DFT results

transition state of the gas-phase protolysis Rh(C2H4)2Cp + HBr → Rh(C2H4)2Br + CpH, singlet path; ωB97X-D3(BJ); bond-breaking Rh···C distance 2.21 angstrom; MBO(Rh–C) for the breaking bond 1.85; bond-breaking H···Br distance 2.03 angstrom; MBO(H–Br) for the breaking bond 0.34; d(Rh–Br) of the forming bond 3.61 angstrom; Mayer bond order of the forming Rh-Br bond 0.14
transition state of the gas-phase protolysis Rh(EtCp)(CO)2 + HCl → RhCl(CO)2 + EtCpH, singlet path; EtCpH: 1-ethylcyclopentadiene; ωB97X-D3(BJ); bond-breaking Rh···C distance 2.23 angstrom; MBO(Rh–C) for the breaking bond 1.61; bond-breaking H···Cl distance 1.72 angstrom; MBO(H–Cl) for the breaking bond 0.41; d(Rh–Cl) of the forming bond 3.22 angstrom; Mayer bond order of the forming Rh-Cl bond 0.19